First-principles data

crystal	space group	case	theory	lowest optical-branch frequency at the BZ center (negative for an imaginary mode) [cm-1]	one-third of the trace of the high-frequency dielectric tensor
ScInN2	P3m1	+0.75% biaxial strain in the (0001) plane	GGA-PBEsol	125.0	7.013